BaMg2P2 (P-3m1), +2.4% biaxial strain in the (10-10) plane, other dimensions held by MACE-MPA-0+D3(BJ) (machine-learned potential) -> energy relative to the unstrained cell 12.41 meV/atom, mean in-plane stress, positive in tension 3.242 GPa
ZrTi3V2N6 (Pmm2), +1.6% biaxial strain in the (001) plane by GFN1-xTB (tight binding) -> energy relative to the unstrained cell 7.011 meV/atom, mean in-plane stress, positive in tension 7.359 GPa
zinc-blende GaP, under biaxial strain of +0.8% in the (001) plane by PBE+D3 -> energy relative to the unstrained cell 1.041 meV/atom, mean in-plane stress, positive in tension 1.030 GPa
51R-SiC, under biaxial strain of +0.5% in the (0001) plane by MACE-MPA-0 (machine-learned potential) -> energy relative to the unstrained cell 0.942 meV/atom, mean in-plane stress, positive in tension 2.834 GPa
Ge3Si3N8 (C2), +0.75% biaxial strain in the (010) plane by MACE-MPA-0 (machine-learned potential) -> energy relative to the unstrained cell 1.201 meV/atom, mean in-plane stress, positive in tension 2.352 GPa
MgCdZn2O4 (Cm), +2% biaxial strain in the (001) plane, other dimensions held by MACE-MPA-0 (machine-learned potential) -> energy relative to the unstrained cell 7.410 meV/atom, mean in-plane stress, positive in tension 4.259 GPa
AlIn3NSb3 (R3m), +2.4% biaxial strain in the (0001) plane by PBEsol -> energy relative to the unstrained cell 8.969 meV/atom, mean in-plane stress, positive in tension 2.107 GPa
MoS2, free-standing 2D crystal, +1% uniaxial strain along the shortest lattice vector, other dimensions fixed by LDA -> energy relative to the unstrained cell 1.298 meV/atom, uniaxial stress, positive in tension 1.441 N/m